DFT results

We ran BLYP on CuPd2Ta (space group I4/mmm) and found that its density of states N(E) averaged over approximately E_F ± 0.2 eV is 0.541 states/eV per atom and its ⟨v_F⟩ is 2.753 10⁵ m/s.
We ran DFT (PBEsol) on the (010) facet of C2Sc2V (space group C2/c) (14.5 Å thick film) and found that its calculated band gap is 0.0 eV.